Relaxed structures from a DFT study of these cases:
- H2 adsorbed on a full inhibitor layer of 3-hexyne (bound by hexyne → C6H9* + ½ H2; 3.4 per nm²) on bare Co(0001)
- the reaction C6H9* + H2 → hexyne + H* at a full inhibitor layer of 3-hexyne (bound by hexyne → C6H9* + ½ H2; 3.4 per nm²) on bare Co(0001)

They can include metastable forms and reference structures, such as a clean host or a free molecule. Learned potentials proposed many of the starting structures, and made any amorphous part.

A slab (C24Co112H37, net moment 198.4 μB), relaxed in r2SCAN+rVV10 with the first 56 atoms held:
173
Lattice="13.0347 0 0 -6.5174 11.2884 0 0 0 27.5" pbc="T T F"
Co 3.724 0.538 6
Co 10.242 0.538 6
Co -0.466 1.344 6
Co 6.052 1.344 6
Co 1.862 2.15 6
Co 8.38 2.15 6
Co 4.19 2.956 6
Co 10.707 2.956 6
Co 0 3.763 6
Co 6.517 3.763 6
Co 2.328 4.569 6
Co 8.845 4.569 6
Co -1.862 5.375 6
Co 4.655 5.375 6
Co 0.466 6.182 6
Co 6.983 6.182 6
Co -3.724 6.988 6
Co 2.793 6.988 6
Co -1.397 7.794 6
Co 5.121 7.794 6
Co 0.931 8.601 6
Co 7.448 8.601 6
Co -3.259 9.407 6
Co 3.259 9.407 6
Co -0.931 10.213 6
Co 5.586 10.213 6
Co -5.121 11.02 6
Co 1.397 11.02 6
Co 5.121 0.269 8.001
Co 11.638 0.269 8.001
Co 0.931 1.075 8.001
Co 7.448 1.075 8.001
Co 3.259 1.881 8.001
Co 9.776 1.881 8.001
Co -0.931 2.688 8.001
Co 5.586 2.688 8.001
Co 1.397 3.494 8.001
Co 7.914 3.494 8.001
Co 3.724 4.3 8.001
Co 10.242 4.3 8.001
Co -0.466 5.107 8.001
Co 6.052 5.107 8.001
Co 1.862 5.913 8.001
Co 8.38 5.913 8.001
Co -2.328 6.719 8.001
Co 4.19 6.719 8.001
Co 0 7.526 8.001
Co 6.517 7.526 8.001
Co -4.19 8.332 8.001
Co 2.328 8.332 8.001
Co -1.862 9.138 8.001
Co 4.655 9.138 8.001
Co 0.466 9.945 8.001
Co 6.983 9.945 8.001
Co -3.724 10.751 8.001
Co 2.793 10.751 8.001
Co -0.005 3.779 10.024
Co -1.865 5.376 10.036
Co -3.716 6.981 10.041
Co 2.784 6.995 10.043
Co -1.396 7.789 10.039
Co 7.44 8.588 10.048
Co -3.257 9.419 10.029
Co -5.121 11.031 10.049
Co 3.727 0.558 10.052
Co 10.252 0.554 10.081
Co -0.449 1.342 10.056
Co 6.048 1.35 10.077
Co 1.878 2.157 10.063
Co 8.388 2.152 10.102
Co 4.195 2.972 10.084
Co 10.691 2.956 10.06
Co 6.526 3.759 10.103
Co 2.327 4.577 10.09
Co 8.839 4.568 10.088
Co 4.66 5.362 10.06
Co 0.476 6.186 10.066
Co 6.982 6.185 10.082
Co 5.133 7.798 10.064
Co 0.919 8.626 10.056
Co 3.27 9.416 10.055
Co -0.921 10.22 10.061
Co 5.58 10.213 10.07
Co 1.393 11.026 10.071
Co -0.936 2.68 11.917
Co 4.184 6.746 11.93
Co -4.167 8.332 11.929
Co 2.311 8.335 11.943
Co -1.889 9.109 11.936
Co 7.014 9.935 11.937
Co -3.722 10.742 11.947
Co 5.05 0.232 12.014
Co 0.964 1.062 12.041
Co 7.462 1.11 12.041
Co 1.297 3.477 11.981
Co 10.275 4.299 12.001
Co -0.462 5.114 11.994
Co 1.869 5.947 12.045
Co 8.453 5.953 12.029
Co -2.299 6.728 11.993
Co 0.008 7.53 11.962
Co 2.771 10.746 12.003
Co 11.733 0.269 12.056
Co 3.274 1.871 12.062
Co 9.774 1.913 12.092
Co 5.575 2.657 12.058
Co 7.913 3.582 12.106
Co 3.683 4.338 12.075
Co 5.995 5.085 12.053
Co 6.498 7.569 12.068
Co 4.629 9.195 12.064
Co 0.45 9.926 12.08
H -1.826 5.397 13.026
C 7.017 6.262 13.434
C 10.296 0.523 13.453
C 5.981 1.199 13.539
C 1.933 2.252 13.542
C 2.622 3.439 13.472
C 7.473 4.957 13.547
C 4.144 10.482 13.547
C 0.031 11.234 13.483
C 2.894 4.761 13.95
C 9.883 1.695 14.132
H 1.954 5.345 14.057
C 6.629 7.451 14.109
C 0.38 10.026 14.138
H -4.401 8.188 14.441
H -1.175 2.467 14.455
H -1.637 9.34 14.51
H 1.399 9.958 14.514
H 0.516 1.053 14.63
H 8.883 1.641 14.558
H 5.644 7.421 14.568
H 7.388 9.422 14.621
H 5.526 2.919 14.734
C 1.437 1.616 14.826
C 5.522 1.833 14.84
H 8.175 3.392 14.834
H 4.904 4.853 14.774
C 7.613 8.365 14.801
H 3.68 8.833 14.816
C 10.86 2.554 14.889
H 10.587 3.609 14.865
C 7.791 4.406 14.926
H -0.388 8.136 14.853
C -0.624 9.202 14.905
C 4.247 9.769 14.891
H 4.466 1.562 14.962
C 3.889 5.16 15.015
H 5.286 9.473 15.041
H 2.176 0.859 15.117
H 9.637 5.544 15.081
H 3.888 6.247 15.119
H 6.86 4.332 15.5
H 0.576 3.432 15.646
C 8.78 5.273 15.703
H 10.92 2.253 15.944
H 7.605 8.211 15.888
H 7.363 1.667 15.994
C 1.226 2.612 15.96
H 3.618 4.734 15.99
H 8.31 6.196 16.036
H -0.635 9.485 15.967
H 2.757 10.924 15.993
C 6.302 1.424 16.084
C 3.78 10.559 16.108
H 10.941 0.132 16.287
H 6.221 0.353 16.268
H 2.177 3.044 16.276
H 9.145 4.741 16.585
H 0.769 2.125 16.823
H 5.915 1.949 16.96
H 3.814 9.925 16.997

A slab (C30Co112H45, net moment 197.5 μB), relaxed in r2SCAN+rVV10 with the first 56 atoms held:
187
Lattice="13.0347 0 0 -6.5174 11.2884 0 0 0 27.5" pbc="T T F"
Co 3.724 0.537 6
Co 10.242 0.537 6
Co -0.466 1.344 6
Co 6.052 1.344 6
Co 1.862 2.15 6
Co 8.38 2.15 6
Co 4.19 2.957 6
Co 10.707 2.957 6
Co 0 3.763 6
Co 6.517 3.763 6
Co 2.328 4.569 6
Co 8.845 4.569 6
Co -1.862 5.375 6
Co 4.655 5.375 6
Co 0.465 6.182 6
Co 6.983 6.182 6
Co -3.724 6.988 6
Co 2.793 6.988 6
Co -1.397 7.794 6
Co 5.121 7.794 6
Co 0.931 8.601 6
Co 7.448 8.601 6
Co -3.259 9.407 6
Co 3.259 9.407 6
Co -0.931 10.213 6
Co 5.586 10.213 6
Co -5.121 11.02 6
Co 1.397 11.02 6
Co 5.121 0.269 8.001
Co 11.638 0.269 8.001
Co 0.931 1.075 8.001
Co 7.448 1.075 8.001
Co 3.259 1.881 8.001
Co 9.776 1.881 8.001
Co -0.931 2.688 8.001
Co 5.586 2.688 8.001
Co 1.397 3.494 8.001
Co 7.914 3.494 8.001
Co 3.724 4.3 8.001
Co 10.242 4.3 8.001
Co -0.465 5.107 8.001
Co 6.052 5.107 8.001
Co 1.862 5.913 8.001
Co 8.38 5.913 8.001
Co -2.328 6.719 8.001
Co 4.19 6.719 8.001
Co 0 7.526 8.001
Co 6.517 7.526 8.001
Co -4.19 8.332 8.001
Co 2.328 8.332 8.001
Co -1.862 9.138 8.001
Co 4.655 9.138 8.001
Co 0.466 9.945 8.001
Co 6.983 9.945 8.001
Co -3.724 10.751 8.001
Co 2.793 10.751 8.001
Co 3.725 0.554 10.025
Co 8.842 4.571 10.049
Co -1.843 5.373 10.038
Co -3.721 6.988 10.015
Co -1.375 7.804 10.018
Co -3.261 9.418 10.02
Co -0.913 10.222 10.045
Co -5.128 11.031 10.046
Co 10.249 0.545 10.088
Co -0.45 1.343 10.054
Co 6.053 1.361 10.082
Co 8.406 2.149 10.093
Co 1.871 2.156 10.062
Co 10.7 2.937 10.05
Co 4.201 2.97 10.084
Co 0.006 3.793 10.052
Co 6.522 3.758 10.097
Co 2.343 4.569 10.06
Co 4.659 5.352 10.066
Co 0.463 6.2 10.082
Co 6.973 6.187 10.092
Co 2.788 7.007 10.057
Co 5.142 7.796 10.071
Co 0.939 8.638 10.103
Co 7.437 8.587 10.055
Co 3.262 9.405 10.076
Co 5.575 10.21 10.066
Co 1.396 11.029 10.067
Co -0.926 2.686 11.923
Co 10.275 4.287 11.921
Co -2.329 6.736 11.904
Co 4.211 6.729 11.925
Co -4.167 8.343 11.926
Co -1.889 9.124 11.918
Co 7.007 9.937 11.943
Co -3.733 10.739 11.932
Co 5.048 0.232 11.976
Co 11.728 0.256 12.039
Co 0.954 1.072 12.04
Co 7.462 1.149 12.042
Co 3.297 1.848 12.015
Co 1.35 3.48 11.998
Co 7.911 3.571 12.048
Co 1.873 5.893 11.987
Co 8.469 5.929 11.999
Co -0.044 7.595 12.045
Co 2.754 10.708 12.014
Co 9.792 1.906 12.117
Co 5.584 2.651 12.102
Co 3.696 4.324 12.092
Co -0.508 5.108 12.074
Co 6.013 5.09 12.067
Co 6.54 7.571 12.114
Co 2.275 8.256 12.1
Co 4.625 9.171 12.059
Co 0.437 9.983 12.089
C 6.552 0.063 13.443
C 10.246 0.48 13.427
C 1.954 2.17 13.514
C 2.792 3.26 13.483
C 7.536 4.924 13.519
C 0.403 6.193 13.456
C 7.051 6.214 13.464
C 4.181 10.461 13.523
C 5.805 1.227 13.575
C 1.407 7.127 13.575
C 3.31 4.418 14.123
C -0.51 5.322 14.11
C 6.882 7.446 14.147
C 9.888 1.624 14.178
C 0.322 10.17 14.155
H 2.517 5.113 14.378
H -1.973 6.867 14.412
H -0.099 4.411 14.54
H -4.036 7.664 14.462
H -1.72 9.573 14.526
H 1.337 10.103 14.542
H 0.566 0.984 14.629
H 8.876 1.631 14.582
H -1.121 2.214 14.57
H 5.925 7.614 14.635
H -4.911 9.181 14.619
H 8.915 3.857 14.711
H 5.355 4.014 14.724
H -2.59 5.258 14.739
C 1.532 1.465 14.789
C 7.892 4.213 14.809
C -1.708 5.891 14.83
H 3.099 7.158 14.837
C 8.065 8.109 14.82
H 4.354 8.768 14.833
H 2.237 0.639 14.945
H 7.295 3.301 14.858
C 2.043 7.435 14.924
C 4.344 9.854 14.908
H 4.507 0.491 15.041
C 5.142 1.379 14.953
H 4.459 2.221 14.964
C 10.925 2.316 15.025
H -0.518 8.37 14.978
C -0.72 9.439 14.954
H 6.466 10.197 14.988
C 4.478 4.557 15.059
H 4.758 5.611 15.13
H 2.051 8.512 15.081
H 10.733 3.379 15.154
H 3.46 10.12 15.503
C 5.598 10.317 15.633
H 12.049 0.079 15.912
H 0.772 3.162 15.92
H -1.505 6.026 15.902
H 8.019 7.982 15.908
H 10.963 1.877 16.03
C 1.48 2.339 16.037
H -0.742 9.795 15.994
H 6.885 0.717 16.081
H 4.223 4.217 16.074
C 7.765 5.006 16.103
H 1.442 5.671 16.069
H 8.484 5.824 16.132
C 6.059 1.426 16.174
H 6.768 5.431 16.231
C 1.458 6.758 16.161
H 6.479 2.417 16.34
H 2.456 2.769 16.265
H 0.44 7.09 16.365
H 5.76 9.732 16.542
H 1.161 1.746 16.897
H 7.97 4.354 16.955
H 2.068 7.01 17.031
H 5.492 1.163 17.071

A slab (C24Co112H37, net moment 198.4 μB), relaxed in r2SCAN+rVV10 with the first 56 atoms held:
173
Lattice="13.0347 0 0 -6.5174 11.2884 0 0 0 27.5" pbc="T T F"
Co 3.724 0.537 6
Co 10.242 0.537 6
Co -0.466 1.344 6
Co 6.052 1.344 6
Co 1.862 2.15 6
Co 8.38 2.15 6
Co 4.19 2.957 6
Co 10.707 2.957 6
Co 0 3.763 6
Co 6.517 3.763 6
Co 2.328 4.569 6
Co 8.845 4.569 6
Co -1.862 5.375 6
Co 4.655 5.375 6
Co 0.465 6.182 6
Co 6.983 6.182 6
Co -3.724 6.988 6
Co 2.793 6.988 6
Co -1.397 7.794 6
Co 5.121 7.794 6
Co 0.931 8.601 6
Co 7.448 8.601 6
Co -3.259 9.407 6
Co 3.259 9.407 6
Co -0.931 10.213 6
Co 5.586 10.213 6
Co -5.121 11.02 6
Co 1.397 11.02 6
Co 5.121 0.269 8.001
Co 11.638 0.269 8.001
Co 0.931 1.075 8.001
Co 7.448 1.075 8.001
Co 3.259 1.881 8.001
Co 9.776 1.881 8.001
Co -0.931 2.688 8.001
Co 5.586 2.688 8.001
Co 1.397 3.494 8.001
Co 7.914 3.494 8.001
Co 3.724 4.3 8.001
Co 10.242 4.3 8.001
Co -0.465 5.107 8.001
Co 6.052 5.107 8.001
Co 1.862 5.913 8.001
Co 8.38 5.913 8.001
Co -2.328 6.719 8.001
Co 4.19 6.719 8.001
Co 0 7.526 8.001
Co 6.517 7.526 8.001
Co -4.19 8.332 8.001
Co 2.328 8.332 8.001
Co -1.862 9.138 8.001
Co 4.655 9.138 8.001
Co 0.466 9.945 8.001
Co 6.983 9.945 8.001
Co -3.724 10.751 8.001
Co 2.793 10.751 8.001
Co 3.723 0.559 10.046
Co -0.003 3.773 10.013
Co -1.859 5.374 10.033
Co 2.789 6.997 10.047
Co -1.389 7.792 10.026
Co -3.258 9.415 10.027
Co 10.254 0.555 10.081
Co -0.449 1.339 10.056
Co 6.048 1.352 10.079
Co 1.877 2.158 10.063
Co 8.387 2.152 10.107
Co 4.192 2.971 10.081
Co 10.689 2.954 10.054
Co 6.52 3.76 10.101
Co 2.327 4.58 10.089
Co 8.833 4.571 10.096
Co 4.661 5.365 10.056
Co 0.483 6.19 10.055
Co 6.988 6.187 10.103
Co -3.723 6.976 10.05
Co 5.142 7.798 10.07
Co 0.925 8.631 10.055
Co 7.443 8.589 10.055
Co 3.273 9.417 10.056
Co -0.92 10.22 10.056
Co 5.581 10.212 10.074
Co -5.124 11.032 10.05
Co 1.391 11.029 10.068
Co -0.94 2.687 11.913
Co -0.449 5.113 11.944
Co 4.193 6.751 11.932
Co -4.168 8.337 11.933
Co 2.313 8.338 11.947
Co -1.883 9.11 11.927
Co 7.011 9.937 11.947
Co -3.723 10.742 11.942
Co 5.044 0.236 11.998
Co 0.964 1.064 12.042
Co 1.298 3.475 11.979
Co 10.296 4.295 11.98
Co 5.995 5.098 12.047
Co -2.275 6.734 11.968
Co 0.009 7.521 11.955
Co 2.762 10.746 11.996
Co 11.738 0.275 12.058
Co 7.453 1.105 12.053
Co 3.269 1.871 12.062
Co 9.767 1.915 12.099
Co 5.567 2.66 12.065
Co 7.894 3.561 12.093
Co 3.687 4.338 12.064
Co 8.488 5.928 12.125
Co 1.878 5.953 12.057
Co 6.525 7.574 12.094
Co 4.629 9.191 12.073
Co 0.443 9.923 12.081
H -3.082 5.677 12.999
C 10.313 0.535 13.432
C 5.939 1.193 13.541
C 1.937 2.272 13.546
C 2.622 3.459 13.47
C 6.977 6.265 13.469
C 4.116 10.475 13.522
C 0.004 11.234 13.476
C 7.388 4.947 13.55
C 2.892 4.79 13.926
H 1.946 5.374 14.022
C 6.757 7.497 14.141
C 0.295 10.013 14.136
C 9.855 1.664 14.151
H -4.17 7.875 14.427
H -1.758 9.401 14.428
H -1.231 2.498 14.506
H 1.298 9.907 14.545
H 0.484 1.113 14.616
H 8.864 1.545 14.587
H 5.8 7.617 14.64
H -5.163 9.324 14.555
H 8.155 3.334 14.719
C 1.416 1.65 14.824
H 5.286 2.837 14.765
H 4.881 4.85 14.8
H -0.569 8.157 14.837
C 7.9 8.255 14.783
H 4.206 8.744 14.803
C 5.416 1.757 14.852
C 10.792 2.564 14.914
H 10.492 3.612 14.861
C 7.683 4.3 14.888
C -0.767 9.231 14.868
C 4.14 9.83 14.899
H 4.4 1.359 14.965
C 3.874 5.211 14.994
H 3.92 6.302 15.031
H 2.129 0.873 15.128
H 9.435 5.512 15.329
H 6.221 10.252 15.287
H 6.731 4.086 15.383
H 3.174 10.035 15.377
H 0.576 3.481 15.633
C 8.537 5.143 15.829
C 5.258 10.361 15.784
H 7.879 8.155 15.875
H -0.819 9.529 15.924
H 11.629 0.133 15.997
H 7.263 1.766 16.009
H 10.832 2.288 15.977
C 1.213 2.653 15.953
H 3.557 4.857 15.984
C 6.234 1.415 16.092
H 7.98 6.005 16.193
H 6.263 0.34 16.262
H 2.168 3.072 16.274
H 8.844 4.549 16.692
H 5.297 9.822 16.734
H 0.744 2.174 16.815
H 5.792 1.885 16.974

A slab (C24Co112H37, net moment 198.3 μB), relaxed in r2SCAN+rVV10 with the first 56 atoms held:
173
Lattice="13.0347 0 0 -6.5174 11.2884 0 0 0 27.5" pbc="T T F"
Co 3.724 0.538 6
Co 10.242 0.538 6
Co -0.466 1.344 6
Co 6.052 1.344 6
Co 1.862 2.15 6
Co 8.38 2.15 6
Co 4.19 2.956 6
Co 10.707 2.956 6
Co 0 3.763 6
Co 6.517 3.763 6
Co 2.328 4.569 6
Co 8.845 4.569 6
Co -1.862 5.375 6
Co 4.655 5.375 6
Co 0.466 6.182 6
Co 6.983 6.182 6
Co -3.724 6.988 6
Co 2.793 6.988 6
Co -1.397 7.794 6
Co 5.121 7.794 6
Co 0.931 8.601 6
Co 7.448 8.601 6
Co -3.259 9.407 6
Co 3.259 9.407 6
Co -0.931 10.213 6
Co 5.586 10.213 6
Co -5.121 11.02 6
Co 1.397 11.02 6
Co 5.121 0.269 8.001
Co 11.638 0.269 8.001
Co 0.931 1.075 8.001
Co 7.448 1.075 8.001
Co 3.259 1.881 8.001
Co 9.776 1.881 8.001
Co -0.931 2.688 8.001
Co 5.586 2.688 8.001
Co 1.397 3.494 8.001
Co 7.914 3.494 8.001
Co 3.724 4.3 8.001
Co 10.242 4.3 8.001
Co -0.466 5.107 8.001
Co 6.052 5.107 8.001
Co 1.862 5.913 8.001
Co 8.38 5.913 8.001
Co -2.328 6.719 8.001
Co 4.19 6.719 8.001
Co 0 7.526 8.001
Co 6.517 7.526 8.001
Co -4.19 8.332 8.001
Co 2.328 8.332 8.001
Co -1.862 9.138 8.001
Co 4.655 9.138 8.001
Co 0.466 9.945 8.001
Co 6.983 9.945 8.001
Co -3.724 10.751 8.001
Co 2.793 10.751 8.001
Co 3.724 0.56 10.047
Co 10.692 2.945 10.046
Co -0.004 3.78 10.024
Co -1.862 5.373 10.04
Co -3.715 6.979 10.039
Co 2.786 6.994 10.044
Co -1.393 7.791 10.04
Co -3.256 9.418 10.028
Co -5.124 11.033 10.048
Co 10.253 0.55 10.082
Co -0.449 1.34 10.057
Co 6.05 1.352 10.077
Co 8.39 2.148 10.103
Co 1.877 2.159 10.067
Co 4.194 2.972 10.081
Co 6.523 3.761 10.106
Co 2.328 4.577 10.086
Co 8.833 4.565 10.071
Co 4.664 5.363 10.06
Co 0.481 6.191 10.068
Co 6.981 6.188 10.087
Co 5.14 7.797 10.067
Co 0.916 8.623 10.066
Co 7.444 8.59 10.051
Co 3.269 9.413 10.054
Co -0.921 10.22 10.059
Co 5.58 10.21 10.073
Co 1.39 11.024 10.067
Co -0.939 2.691 11.914
Co 10.273 4.285 11.939
Co 4.194 6.75 11.931
Co -4.159 8.329 11.927
Co 2.303 8.335 11.945
Co -1.89 9.122 11.93
Co 7.012 9.939 11.942
Co -3.727 10.747 11.941
Co 5.045 0.239 12.003
Co 0.962 1.07 12.044
Co 7.459 1.109 12.047
Co 1.298 3.486 11.985
Co -0.465 5.111 11.991
Co 1.89 5.948 12.039
Co 8.48 5.935 12.026
Co -2.305 6.712 11.991
Co 0.001 7.52 12.006
Co 2.762 10.738 11.997
Co 11.738 0.27 12.055
Co 3.274 1.875 12.063
Co 9.771 1.903 12.098
Co 5.574 2.662 12.061
Co 7.909 3.573 12.102
Co 3.69 4.341 12.067
Co 6.004 5.096 12.059
Co 6.522 7.574 12.084
Co 4.631 9.185 12.067
Co 0.442 9.923 12.083
H -0.929 6.436 13.008
C 10.316 0.52 13.433
C 7.058 6.272 13.442
C 5.965 1.209 13.535
C 1.938 2.269 13.542
C 2.643 3.445 13.471
C 7.477 4.955 13.539
C 4.121 10.461 13.519
C 0.007 11.239 13.474
C 2.916 4.771 13.945
C 9.867 1.654 14.149
H 1.975 5.349 14.062
C 6.805 7.495 14.12
C 0.294 10.022 14.143
H -4.136 7.968 14.359
H -1.757 9.405 14.435
H -1.208 2.468 14.476
H -5.194 9.37 14.524
H 0.499 1.093 14.614
H 8.878 1.546 14.593
H 5.851 7.573 14.637
H 1.297 9.916 14.551
H 5.41 2.894 14.744
C 7.925 8.301 14.742
C 1.423 1.645 14.822
C 5.478 1.81 14.842
H 8.196 3.359 14.767
H 10.533 3.599 14.84
H 4.931 4.854 14.761
H 4.255 8.718 14.778
C 10.821 2.549 14.896
C 7.781 4.356 14.9
H -0.564 8.184 14.898
C -0.77 9.256 14.889
C 4.149 9.8 14.888
H 4.441 1.471 14.965
C 3.922 5.187 14.993
H 2.147 0.879 15.129
H 3.944 6.278 15.055
H 9.585 5.537 15.17
H 6.211 10.274 15.329
H 6.838 4.223 15.441
H 3.169 9.964 15.354
H 0.562 3.469 15.621
C 8.72 5.206 15.751
H 7.939 8.192 15.833
C 5.234 10.354 15.802
C 1.203 2.648 15.948
H -0.834 9.591 15.933
H 11.572 0.119 16.02
H 7.32 1.775 16.005
H 10.871 2.279 15.96
H 3.643 4.803 15.983
C 6.284 1.444 16.083
H 8.211 6.093 16.123
H 6.293 0.367 16.247
H 2.152 3.076 16.277
H 9.078 4.635 16.61
H 5.263 9.808 16.748
H 0.73 2.166 16.807
H 5.849 1.919 16.965
